Calculated properties

Formula & Space group & Case & Method & Remark & Result \\
\hline
stannite CZGeS & I$\bar{4}$2m & under uniaxial strain of +2% in the [001] direction & PBEsol & - & harmonic mean of the directional hole effective masses 0.241 m_e; median energy of optical transitions 3.989 eV; strain energy 1.342 meV/atom; uniaxial normal stress (compression negative) 1.239 GPa \\
LiGeP & R3m & - & PBEsol & doubtful: the gap is so narrow that the bands may be inverted & harmonic mean of the directional hole effective masses 0.436 m_e \\
BaNb$_2$O$_6$ (barium metaniobate) & Pmma & - & EV93 & - & harmonic mean of the directional hole effective masses 2.285 m_e \\
GaSbSe$_3$ & Cc & - & PBEsol & doubtful & harmonic mean of the directional hole effective masses 0.963 m_e \\
GaB$_5$N$_4$P$_2$ & P$\bar{6}$m2 & - & MS-B86bl & - & harmonic mean of the directional hole effective masses 0.509 m_e \\
YScCO & P6$_3$mc & - & PBEsol & - & harmonic mean of the directional hole effective masses 1.061 m_e; median energy of optical transitions 3.525 eV \\
ordered PbMgS$_{0.5}$Se$_{1.5}$ & P4mm & +1.5% (110) biaxial strain & LDA & - & harmonic mean of the directional hole effective masses 0.298 m_e; strain energy 4.787 meV/atom; average in-plane stress (σ$_{xx}$ + σ$_{yy}$)/2 (tensile > 0) 2.123 GPa \\
Cd$_2$Zn$_4$S$_5$Te & P3 & - & r2SCAN & - & harmonic mean of the directional hole effective masses 0.418 m_e \\
LaZrNbO$_6$ & P$\bar{3}$1c & keeping the LaTiNbO$_6$ lattice & MS2 & - & harmonic mean of the directional hole effective masses 0.962 m_e \\
PbCd$_4$Se$_5$ & Imm2 & - & r2SCAN & - & harmonic mean of the directional hole effective masses 2.279 m_e \\
KAgC$_2$N$_2$ & R$\bar{3}$m & - & r2SCAN & - & harmonic mean of the directional hole effective masses 2.714 m_e; median energy of optical transitions 8.954 eV \\
HgZn$_5$Se$_2$Te$_4$ & P3m1 & - & MVS & - & harmonic mean of the directional hole effective masses 0.429 m_e \\